First-principles data

Sc2O2Te [I4/mmm, No. 139] was studied in PW91 (remark: doubtful: the gap is so narrow that the bands may be crossed or inverted), where its theoretical energy gap equals 0.11 eV.
ThSi2 [I4/mmm] was studied in r²SCAN, where its theoretical energy gap equals 0.00 eV. Experimentally, ThSi2 (ThSi2 type (tI12), I41/amd) has a band gap of 0 eV (a metal, no gap).